Simulation summary

rev-vdW-DF2 predicts that the band of the antisymmetric Hf-Cl stretch of Cl bonded to Hf (one mode per cell) at the reacting site before the step O-HfCl3* + H2Se → O-HfCl2(SeH)* + HCl (earlier: HfCl4 binds at O-H and loses Cl as HCl) on α-cristobalite SiO2(101) slab bearing 4.9 single silanols (≡Si-OH) per square nanometer of surface (1.6 nm² supercell) has an average length of the stretching bonds of 2.373 Å.